a bilayer of SnSSe (S-Sn-Se from the bottom) on GaSe sliding from AbbA BaC to AbbA CbA stacking, sites lettered from the bottom, anions in capitals, strained to a common lattice
functional: r²SCAN+rVV10
remark: not checked against measurements; the shear stress is rough
peak interlayer shear stress (out of AbbA CbA stacking): 329 MPa

antiparallel bilayer PtS2 sliding from AbC AcB to AbC BaC stacking, at -2% biaxial strain, sites lettered from the bottom, anions in capitals
functional: rev-vdW-DF2
remark: not checked against measurements
maximum interlayer shear stress: 541 MPa